amorphous gallium zinc oxide with an atomic Ga:Zn ratio of 1:1, O atom (neighbours Zn at 1.87 Å (which has 4 O), Zn at 1.99 Å (4 O), Zn at 2.00 Å (4 O), Zn at 2.28 Å (5 O)), quenched structure 4, no defects, broadening of 1 eV, energy axis shifted so the ZnO peak matches experiment | r2SCAN with half a core hole (remark: not checked against measurements; a learned potential made the glass) | absorption cross-section at the only O K-edge peak: 1.16 Mb
ScAl₂ [#227], self-supporting film (orientation (100), thickness 0.69 nm), atomic layers: 7, termination: Al on both faces | RPBE on rescaled r2SCAN geometries (remark: the relaxation wasn't fully converged; functionals differ widely on its moments) | density of states at the Fermi level: 0.785 states/(eV atom)
Zn₃MgSe₄ [#215], Fe in an interstitial position, alloy with ordered site occupancies | r2SCAN meta-GGA (remark: a lower state may be missing) | unpaired-electron count n_unp at a net charge of +3: 5 | unpaired-electron count n_unp at a net charge of +2: 4 | unpaired-electron count n_unp at a net charge of +1: 3 | unpaired-electron count n_unp at a net charge of 0: 2 | Fe site-projected magnetic moment inside the PAW augmentation sphere, defect charge +3: 3.61 μ_B | Fe site-projected magnetic moment inside the PAW augmentation sphere, defect charge +2: 3.34 μ_B
borophosphosilicate glass with three B and two P to 14 Si (modelled as Si28B6P4O75), reaction P-O + H2S → P-SH + H-O of one molecule with one P-O bond, at one 1.58 Å bond picked for a low transition state, with the attacked P bonded to 4 O, and the leaving O to 1 P and 1 Si at an angle of 131° to the bond | PBE0-D3(BJ) on r2SCAN+rVV10 geometries (remark: the glass is a bond-switching model) | computed E_LUMO − E_HOMO at Γ for the starting cell without the molecule: 7.73 eV | computed Γ–Γ gap of the periodic cell at the reactant-complex geometry: 6.48 eV | computed cell bandgap at the Γ point after the reaction: 7.21 eV
F-decorated O vacancy near the interface of amorphous HfO₂ on amorphous SiO₂, 2.7 Å from interface 1 on the amorphous HfO₂ side | TASK (remark: one site in one model; the glass itself may hold the carrier; includes a wider rearrangement of the stack; the same calculation in HSE06 missed its lab check) | Fermi level above the amorphous HfO₂ VBM at which charge states +1 and -1 have equal formation energy: 4.64 eV
As substituting for Si at the coincidence NiSi₂–α-quartz interface (Si-terminated NiSi₂(111), O-terminated SiO₂(0001)), areal solute density 1/0.88 nm⁻², commensurate 7:4 surface cells, θ = 19.1°, ε(SiO₂) = 2.4%, 2.4% | DFT (PBEsol) (remark: not checked against measurements; an idealized interface, with no sites tried inside the SiO2; the partner has distorted) | ΔE_seg for the lowest-energy segregation site, bulk NiSi₂ substitutional reference (negative = attractive): -1.00 eV
bilayer of a-ZrO₂ on top of a-Al₂O₃, O atom (bonded to 2 Al at 1.80 to 1.83 Å and 1 Zr at 2.17 Å; 4.7 Å from the defect's centre; 0.1 Å into the amorphous ZrO2 from the interface) at an O vacancy (charge +2; 0.9 Å into the amorphous Al2O3 from the interface) in a stack | HSE06 ΔSCF (remark: atoms' shifts narrowly missed their lab check; one small model of the interface; includes a wider rearrangement of the stack; atoms move off their sites) | O 1s binding energy shift relative to the average inside the defect-free amorphous ZrO₂: 1.35 eV
N at an O vacancy near the interface of SiO₂ with the polar faces of 4H-SiC, 0.7 Å from interface 2 on the amorphous SiO₂ side, C-face (0001̄) 4H-SiC/SiO₂ interface | HSE06 hybrid DFT (remark: one site in one model; this method missed its lab check) | 14N isotropic hyperfine interaction at the main spin-bearing atom, charge state 0: 26.0 MHz
bilayer of a-Al₂O₃ on top of a-InGaZn₄O₇, O atom (bonded to 2 Al at 1.77 to 1.88 Å and 1 Ga at 1.85 Å; 4.7 Å from the defect's centre; 0.5 Å into the amorphous Al2O3 from the interface) at an O vacancy (charge 0; 1.4 Å into the amorphous InGaZn4O7 from the interface) in a stack | PBEsol ΔSCF on HSE06 geometries (remark: atoms' shifts narrowly missed their lab check; one small model of the interface) | O 1s chemical shift relative to the same atom in the absence of the defect: 0.00 eV | initial-state term of ΔE_B(O 1s) relative to the same atom in the defect-free model: -0.04 eV | final-state (screening) contribution to the O 1s binding energy shift relative to the same atom in the defect-free structure: 0.04 eV
Sn/wurtzite ZnO(101̄0) (single adatom, bare surface) | transition-state theory on rev-vdW-DF2 with r2SCAN+rVV10's prefactor (remark: the same calculation in r2SCAN+rVV10 missed its lab check on barriers; the adatom is metastable, as it's lower once it enters or rearranges the surface; assumes that the spin changes freely along the path; the prefactor is assumed, and may be tenfold off) | hopping rate per path in the easiest direction at 25 °C: 4.2e+09 s⁻¹ | hopping rate per path in the easiest direction at 100 °C: 2.1e+10 s⁻¹ | hopping rate per path in the easiest direction at 250 °C: 1.3e+11 s⁻¹ | hopping rate per path in the easiest direction at 400 °C: 3.6e+11 s⁻¹
a 4-atom Ti cluster on Si(111), with one CH3 on each top Si atom, lowest form found, unreacted with the surface | DFT (PBEsol) (remark: the same calculation in r2SCAN+rVV10 missed its lab check; a much lower form may have been missed; rests on an intact structure that is metastable against reacting with the surface; the flat form may be barely stable, or a saddle) | formation energy per atom relative to the bulk metal: 2.87 eV | average binding energy per atom of the supported cluster, free-atom reference (positive = bound): 2.95 eV
2H-WSe₂, complex formed by substitutional N on the Se site and a Se-site vacancy, 2H polytype, at the measured lattice, charge -1, C1 symmetry, local vibrational mode: the 2nd highest of 4 | RPBE (remark: the ground state's spin is unsure) | harmonic vibrational wavenumber: 564 cm^-1
amorphous mixed oxide of indium, gallium and zinc in the atomic proportions 10:1:1, random atom, no defects | LAK ΔSCF on r2SCAN geometries (remark: not checked against measurements; a learned potential made the glass) | ΔE_B(Ga 2p) relative to the Ga average in the defect-free film (mean of 14 sites): 0.02 eV | Ga 2p core-level binding energy shift relative to the Ga average in the defect-free film (minimum over 14 sites): -0.35 eV | highest Ga 2p core-level shift among 14 sites, relative to the mean Ga 2p binding energy of the defect-free film: 0.43 eV | Ga 2p binding energy shift scatter (1σ, 14 sites): 0.20 eV | Ga 2p BE shift vs. the defect-free film's Ga mean (average of the 9 sites with 4 O as bonded neighbors): 0.02 eV | Ga 2p BE shift vs. the defect-free film's Ga mean (average of the 5 sites with 5 O as bonded neighbors): 0.02 eV
MoO₂(acac)2* to MoO(acac)2* + O* conversion on the (110) surface of molybdenum precovered with 14.3 zinc atoms per nm², 1.75 nm² cell, acac: acetylacetonate | harmonic transition-state theory on rev-vdW-DF2 (remark: this method missed its lab check on clean surfaces' barriers; may be too fast, as any rise to the separated fragments isn't counted) | log10 k_fwd (s⁻¹) at 200 °C: -1.9 | log10 k_fwd (s⁻¹) at 300 °C: 0.6 | log10 k_fwd (s⁻¹) at 400 °C: 2.3 | log10 of the reactive sticking probability at 300 °C: -4.1
diffusion of the pair of substitutional As and a vacancy on Si sites along the coincidence interface of C54 TiSi2(001) with Si-terminated 3C-SiC(111), supercell of 3:7 surface unit cells, 10.7° in-plane rotation, 1.6% and 1% strain applied to SiC, indexed with a < b < c | RPBE (remark: the same calculation in r2SCAN missed its lab check; an idealized interface) | energy barrier to migration along [110]: 1.84 eV | migration energy in the plane, orthogonal to [110]: 1.84 eV | lowest-direction migration energy relative to bulk: 1.14 eV | migration barrier in the easiest direction minus the bulk's, plus the segregation energy: -0.78 eV
first transition state in the aqueous cleavage of the Si-Si bond of SiH(OSiH3)2-SiH3 (a cluster model of silicon's native oxide) by water (helped by H3PO4), 3 further explicit waters, etchant at 1 mol/L, associative path; at this point: Si-O forms and H transfer | ωB97M-V/SMD//B3LYP-D4 | Wiberg bond index of the Si–Si bond to the leaving group: 0.92 | IAO partial charge of the central Si: 1.20 e | IAO partial charge of the leaving silicon atom: 0.31 e | Wiberg index for the partially formed Si-O bond: 0.41
a regular Hf atom (as a self-trapping site) near the interface of La-doped HfO2/SiO2 on Si(001), 3.9 Å into the amorphous HfO2 from interface 2, the first interface of SiO2 with HfO2, at a site bonded to 5 O | HSE06 hybrid DFT (remark: one site in one model) | total spin moment in charge state 0: 0.00 μ_B
borosilicate glass (BSG) with 4 B atoms per 15 Si atoms (Si₃₀B₈O₇₂ cell), reaction Si-O + HCl → Si-Cl + H-O of one molecule with one Si-O bond, in the product structure for one 1.62 Å bond of the attacked SiO4 unit, selected for low transition-state energy, the leaving O bridging 2 Si at an angle of 127° | r2SCAN+rVV10 (remark: the glass is a bond-switching model) | Bader charge on Si at the site of attack: 3.19 e | net atomic charge of the leaving O from Bader analysis: -1.47 e | partial charge (Bader) on the molecule's Cl: -0.75 e | AIM charge on the hydrogen atom being transferred: 0.67 e
reaction Al(N(CH3)2)2Cl* → Al(N(CH3)2)Cl* + N(CH3)2* on Al/Cu-terminated θ-CuAl2(101) | rev-vdW-DF2 | length of the breaking Al-N bond in the transition state: 2.96 Å | imaginary frequency of the transition state (magnitude, rigid slab): 93 cm^-1 | net Bader charge of the adsorbate at the transition state: -0.79 e | zero-point energy correction to the forward activation energy: -0.06 eV
gaseous GeHEt, name: ethylhydridogermanium | binary-encounter-Bethe (BEB) theory on G0W0 levels//ωB97X-D3(BJ) (remark: not checked against measurements) | electron energy at which the ionization cross section peaks: 62 eV
tetragonal TiSrO₃, substitutional Hg on the Ti site, spin state with total moment 1 μB for defect charge -1 and 0 μB for defect charge -2 | HISS (remark: one charge is never the lowest (negative U); depends on the cell's size; may include a distortion of the host itself; this method missed its lab check) | E(2−/−) - E_VBM: 1.32 eV | E_CBM - E(2−/−): 2.73 eV
amorphous Ga2O3, hydroxyl's O at interstitial H (charge +1) | HSE06 ΔSCF on r2SCAN geometries (remark: a learned potential made the glass; some sites include a lasting rearrangement of the glass) | O 1s binding energy shift scatter (1σ, 31 sites): 0.35 eV
alpha-quartz SiO₂(0001) bearing 9.7 geminal silanol groups per square nanometer, O atom (in a molecule with no bond to the surface; bonded to H and C; donating an H bond to O) of intact adsorbed acetic acid, adsorption density 0.70 nm⁻² | HSE06 ΔSCF on r2SCAN+rVV10 geometries (remark: its lab check passed, but had no case like this) | E_B(O 1s) (adsorbate-free surface E_vac = 0, calibrated to one experimental line): 539.88 eV | ΔBE(O 1s) vs. the substrate peak: 1.90 eV
decomposition of adsorbed HfH(NH)Cl to adsorbed HfHCl and adsorbed NH on Hf/N-terminated HfN(100) | rev-vdW-DF2 (remark: this method missed its lab check) | activation barrier relative to the adsorbed reactant: 2.38 eV
the third transition state in the aqueous oxidation of the Zn-S bond of Zn(OH)(H2O)2-SH (a cluster model of ZnS) by Br2, 3 further explicit waters, etchant at 1 mol/L, multistep oxidation; at this point: Zn-Br forms | B3LYP-D4/C-PCM (remark: the vibrations don't confirm a saddle) | Zn–S(leaving group) distance: 2.275 Å | magnitude of the imaginary vibrational frequency: 29 cm^-1 | d(Zn–Br) of the forming bond: 3.174 Å | entering group–reaction centre–leaving group angle: 70 °
slab of GaN with SiO₂-covered polar faces, N atom (bonded to 1 Si at 1.77 Å and 3 Ga at 1.93 to 2.00 Å; bonded to the added Si; 1.6 Å into the GaN from the interface at the Ga face (0001) of GaN) at a Ga dangling bond (backed by three N) with Si in place of the Ga (charge +1; spin moment 1 μB; 0.9 Å into the GaN from the interface at the Ga face (0001) of GaN) in a stack | HSE06 ΔSCF (remark: atoms' shifts narrowly missed their lab check; one small model of the interface; the mean of any spin-split line) | N 1s chemical shift relative to the same atom in the absence of the defect: 1.16 eV
a single Ti adatom at a B step (with a triangular microfacet) of Mg(0001) | r2SCAN+rVV10 (remark: the adatom is metastable, as it's lower once it enters or rearranges the surface) | d_NN(Mg) at the step foot: 2.88 Å | magnitude of the Hirshfeld spin moment at the step's foot: 2.33 μ_B
rutile GeO₂ [#136], substitutional Ni on the Ge site, spin state with total moment 0 μB for defect charge 0 and 1 μB for defect charge -1 | HSE06 hybrid DFT (remark: such energies were too low in their lab check) | vertical emission energy for radiative electron capture at charge state 0: 1.61 eV | optical ionization energy (vertical) for electron detrapping from charge -1: 3.55 eV | photon energy of vertical emission on hole capture at charge -1, if radiative: 0.22 eV | vertical optical ionization energy, hole to the valence band, initial charge state 0: 2.16 eV
hydroxylated (001) face of monoclinic-phase ZrO₂ bearing 7.5 bridging OH groups per square nanometer, Ta atom (in C8H24N4Ta; bonded to 4 N, and to 2 O of the surface) of the adsorbed product of the step O-H* + Ta(NMe2)5 → O-Ta(NMe2)4* + HNMe2, adsorption density 0.93 nm⁻² | r2SCAN on r2SCAN+rVV10 geometries (remark: the product may have lower forms) | Ta Bader charge (ground state): 2.69 e | Ta Bader charge (core-hole state, incl. hole charge): 2.41 e | screening electrons gained by the adsorbate with the core hole (Bader count, which overstates charge transfer): 0.36
wurtzite GaN [#186], complex formed by substitutional Be on the Ga site and Be in an interstitial position, charge +1, Cs symmetry, local vibrational mode: the 3rd highest of 10 | HSE06 at r2SCAN's lattice (remark: may lie within the host's longitudinal optical band) | harmonic vibrational wavenumber: 766 cm^-1
amorphous Ga-Zn oxide (Ga:Zn = 2:1), Ga atom (bonded to 5 O; 2.49 Å from the defect) at interstitial H (charge -1; as H on metal; nearest metals Ga at 1.5 Å, Zn at 2.4 Å, Ga at 2.5 Å, Ga at 2.9 Å and Ga at 3.3 Å) | LAK on r2SCAN geometries (remark: such values missed their lab check; a learned potential made the glass; usually not the lowest form at this charge) | nuclear quadrupole coupling constant C_Q of ⁷¹Ga: 22.1 MHz
amorphous mixed oxide of indium, gallium and zinc in the atomic proportions 2:3:1, Ga atom (bonded to 5 O at 1.86 to 2.02 Å), melt-quench model no. 6, without defects | r2SCAN with semicore states (remark: such values missed their lab check; a learned potential made the glass) | nuclear quadrupole coupling constant C_Q of ⁷¹Ga: -12.3 MHz